formula  symmetry  system  theory  remark  result
TaAsO₅  P4/n, no. 85  -  DFT (PBEsol)  doubtful: two programs disagree under PBEsol  hole mass (harmonic mean over directions) 3.134 m_e; elastic constant C33 187.5 GPa
Mg2SeI2  P-3m1  -  rev-vdW-DF2  -  energy of formation -1.34 eV per atom
WGe  P213  -  hybrid DFT (HSE06)  -  volume 15.2 Å³ per atom
RbBrF₂  R-3m, no. 166  under biaxial strain of -1.5% in the (0001) plane  DFT (PBEsol)  -  volume 26.6 Å³ per atom
Si₂CN₄  Aea2, no. 41  under uniaxial strain of +1.2% in the [100] direction  HISS  -  calculated band gap 6.49 eV
Ba₂Ag₃Ga  Pmm2, no. 25  -  hybrid DFT (HSE06)  without LO-TO splitting  top optical phonon 154 cm⁻¹
Ti2TaNbGe2  P-4m2  -  DFT (PBEsol)  -  density of states within about 0.2 eV of the Fermi level 0.586 states/eV per atom; Drude plasma energy (mean over directions) 3.899 eV; Drude plasma energy (in the basal plane) 4.339 eV; Drude plasma energy (along c) 2.821 eV; resistivity times mean free path, ρλ (mean over directions) 14.99 10⁻¹⁶ Ω m²; resistivity times mean free path, ρλ (in the basal plane) 13.05 10⁻¹⁶ Ω m²
Cs₂InGaSe₄  C2, no. 5  -  DFT (PBEsol)  -  volume 34.9 Å³ per atom
In3AlN3As  Cm  -  hybrid DFT (HSE06)  -  volume 16.6 Å³ per atom
MnNi₄  Immm, no. 71  -  DFT (PBEsol)  -  energy of formation 0.00 eV per atom
Au₂In₂S₃Se  C2, no. 5  -  PET-MAD-S 1.6 (machine-learned potential)  -  shear modulus (Hill average) 12.43 GPa; Young's modulus (Hill average) 31.72 GPa; Poisson's ratio (Hill average) 0.276; longitudinal speed of sound in a polycrystal 2.467 km/s; transverse speed of sound in a polycrystal 1.373 km/s; elastic Debye temperature 155.4 K
MgScHf₂N  P4/mmm, no. 123  -  DFT (PBEsol)  -  density of states within about 0.2 eV of the Fermi level 0.457 states/eV per atom; shear modulus (Hill average) 85.92 GPa; Young's modulus (Hill average) 210.8 GPa; elastic constant C11 272.2 GPa; elastic constant C12 85.06 GPa; elastic constant C13 60.74 GPa
Mo₂STe₃  P-3m1, no. 164  -  rVV10  -  lowest optical phonon at the zone centre (negative if imaginary) 14.24 cm⁻¹
SrMgPt₂Al  I-4m2, no. 119  -  optPBE-vdW  -  energy of formation -0.96 eV per atom
LaScS₃  Cmcm, no. 63  -  DFT (r2SCAN)  -  density 4.171 g/cm³; mean distance to the nearest neighbour 2.627 Å; lattice constant a 3.866 Å; lattice constant b 12.32 Å; lattice constant c 9.366 Å; mean distance from the Sc site to its 6 nearest neighbours 2.588 Å
KGaTe₂  I4/mcm, no. 140  -  DFT (PBEsol)  -  volume 30.9 Å³ per atom
Y2NO  R-3m  on the lattice of Sc2NO  DFT (PBEsol)  -  resistivity times mean free path, ρλ (in the basal plane) 10.64 10⁻¹⁶ Ω m²; resistivity times mean free path, ρλ (along c) 10.28 10⁻¹⁶ Ω m²
LiBiW₂O₈  I-4, no. 82  -  TASK  -  mean electron mass 1.34 electron masses
Mo₂CrMn₃  R-3m, no. 166  under biaxial strain of +1% in the (0001) plane  BLYP  -  volume 13.1 Å³ per atom
TiW₅  P-3m1, no. 164  -  DFT (r2SCAN)  -  energy of formation -0.07 eV per atom
NaAgZnSnS4  I-4  -  vdW-DF3-opt2  -  volume 23.7 Å³ per atom
Sr2SiO4  Fddd  -  hybrid DFT (HSE06)  -  elastic Debye temperature 382.9 K
SnSiC  Cm, no. 8  -  HISS+SOC  -  volume 16.3 Å³ per atom
ZrV₂B₂  I4/mmm, no. 139  -  SevenNet-0 (machine-learned potential)  -  shear modulus (Hill average) 56.42 GPa; Young's modulus (Hill average) 156.7 GPa; elastic constant C11 257.9 GPa; elastic constant C12 228.1 GPa; elastic constant C13 178.4 GPa; elastic constant C33 463.6 GPa
NbRhCo₄  F-43m, no. 216  -  DFT (r2SCAN)  -  volume 12.4 Å³ per atom
AuS2I  C2221  -  DFT (PBEsol)  doubtful  hole mass (harmonic mean over directions) 1.244 m_e
ScAg2Sb  P4/mmm  -  DFT (PBEsol)  -  energy of formation -0.41 eV per atom
LiAuTe  F-43m  -  optB88-vdW  -  energy of formation -0.51 eV per atom
PbNb₂O₆  C2/m, no. 12  -  RS-DDH  -  calculated band gap 4.18 eV
ZrAgGa₂  P4/mmm, no. 123  under biaxial strain of +3% in the (001) plane  DFT (PBEsol)  -  volume 17.6 Å³ per atom
YLuOs₄Si₄  Cmmm, no. 65  -  PET-OMAD-S (machine-learned potential)  -  shear modulus (Hill average) 75.64 GPa; Young's modulus (Hill average) 196.9 GPa; highest zone-centre vibration of the computed cell 446.8 cm⁻¹; energy of mixing from YOs2Si2 and LuOs2Si2 in the I4/mmm structure -0.218 meV/atom; Poisson's ratio (Hill average) 0.301; longitudinal speed of sound in a polycrystal 4.783 km/s
Na2CdSnCl6  R3  -  DFT (PBEsol)  without LO-TO splitting  top optical phonon 243 cm⁻¹